With HSE06, we obtain for the (010) surface of LiAlSe2 (space group Pna21) (16.5 Å film) a surface energy of 0.47 J/m2. Calculations on C3NH5Br (space group P-1) with HISS yield a m_e* of 2.32 m0. Calculations on F substituting for O in Y2AuP2O (space group C2/m) (1 in 6) with PBEsol yield a substitution energy E_sub of 0.20 eV. With PBEsol, we obtain for Al substituting for Ni in BaNi2As2O8 (space group R-3) (1 in 8) a substitution energy E_sub of -4.62 eV. With r2SCAN+SOC, we obtain for Sc5GeTe5 (space group C2/m) (remark: doubtful: it includes the strain energy of another functional's geometry) a formation energy from the elements of -1.35 eV atom⁻¹. Calculations on NiNbO4 (space group C2/m) with r²SCAN yield a closest atom–atom distance of 1.784 angstrom. With LDA, we obtain for ZrNi2Ge3 (space group I4/mmm) a N(E) within ~0.4 eV of E_F of 0.419 states/eV per atom. Calculations on Au substituting for Si in NiSi (space group Pmmn) (1 in 16) with LDA yield a N(E) within ~0.4 eV of E_F of 0.234 states/eV per atom.